{"compound": "tetragonal CuIn2PSe2", "space_group": "I-4m2, No. 119", "method": "HSE06+SOC", "undoped Seebeck coefficient (a, 600 K) [μV/K]": -478, "undoped Seebeck coefficient (a, 900 K) [μV/K]": -306, "undoped Seebeck coefficient (c, 600 K) [μV/K]": -512, "undoped Seebeck coefficient (c, 900 K) [μV/K]": -344}
{"compound": "orthorhombic W2Co3Rh3", "space_group": "Amm2, No. 38", "method": "r2SCAN+SOC", "magnetic anisotropy constant [MJ/m³]": 0.51, "magnetic anisotropy energy [meV per magnetic atom]": 0.11}
{"compound": "monoclinic Sc2AuGe", "space_group": "P2_1/m, No. 11", "method": "r²SCAN", "field gradient Vzz (Au) [×10²¹ V/m²]": -14.0, "field gradient's asymmetry (Au)": 0.97, "quadrupole coupling size (Au) [MHz]": 185, "highest NQR line (Au) [MHz]": 106, "field gradient Vzz (Ge) [×10²¹ V/m²]": 0.46, "field gradient's asymmetry (Ge)": 0.81}
{"compound": "La2Cu2O2TeSe", "space_group": "P4mm", "system": "electrons", "method": "HSE06+SOC", "Seebeck coefficient at 600 K (doping 1e+18 per cm³) [μV/K]": -572, "Seebeck coefficient at 600 K (doping 1e+19 per cm³) [μV/K]": -377, "Seebeck coefficient at 600 K (doping 1e+20 per cm³) [μV/K]": -203, "Seebeck coefficient at 600 K (doping 1e+21 per cm³) [μV/K]": -105}
{"compound": "monoclinic La8Rh2IrPt", "space_group": "P2/m, No. 10", "system": "recoil-free γ-ray resonance absorption by iridium-193", "method": "r²SCAN", "quadrupole splitting (Ir) [mm/s]": -4.32, "field gradient Vzz (Ir) [×10²¹ V/m²]": -27.4, "field gradient's asymmetry (Ir)": 0.35}
{"compound": "orthorhombic BeGeAsP", "space_group": "I2_12_12_1, No. 24", "method": "r²SCAN", "rms displacement along one axis at 298 K (Be) [Å]": 0.088, "rms displacement along one axis at 298 K (Ge) [Å]": 0.075, "rms displacement along one axis at 298 K (As) [Å]": 0.074, "rms displacement along one axis at 298 K (P) [Å]": 0.075}
{"compound": "tetragonal Sc2PtSn", "space_group": "P4/mmm, No. 123", "method": "r²SCAN", "field gradient Vzz (Pt) [×10²¹ V/m²]": 8.83, "field gradient's asymmetry (Pt)": 0.00}
{"compound": "rhombohedral LaAlO3", "space_group": "R-3c, No. 167", "system": "Al-site vacancy next to Sr replacing La", "method": "r²SCAN", "remark": "the host may rearrange around Sr_La–v_Al(0); a level of Sr_La–v_Al may be missing", "transition level above valence band (0/-4) [eV]": 0.52}
{"compound": "monoclinic MgZn2(AsO4)2", "space_group": "P2_1/c, No. 14", "system": "vanadium replacing Mg", "method": "r2SCAN with HSE06 band edges", "remark": "further charges may be stable", "zero phonon line (electron capture at charge +2) [eV]": 3.09, "relaxation energy (electron capture at charge +2) [eV]": 1.05, "mean phonon energy (electron capture at charge +2) [meV]": 84, "emission peak if radiative (electron capture at charge +2) [eV]": 2.04, "emission width at 300 K (electron capture at charge +2) [eV]": 0.72}
{"compound": "monoclinic Ba4RhO", "space_group": "P2/m, No. 10", "method": "r2SCAN+rVV10", "resistivity times mean free path along worst axis [×10⁻¹⁶ Ω m²]": 130}
{"compound": "bcc K", "method": "MS2", "bulk modulus [GPa]": 4, "experimental value": "bulk modulus = 3.33 GPa (cubic, 298 K)"}
{"compound": "amorphous HfSiO4", "system": "Ni on Si's site", "method": "HSE06", "remark": "this method missed its lab check; a learned potential made the glass", "standard deviation over sites of the vertical level above valence band (charge 0 to -1) [eV]": 1.13, "standard deviation over sites of the vertical level above valence band (charge -1 to -2) [eV]": 0.59, "standard deviation over sites of the vertical level above valence band (charge -2 to -1) [eV]": 0.44, "standard deviation over sites of the vertical level above valence band (charge -3 to -2) [eV]": 0.71}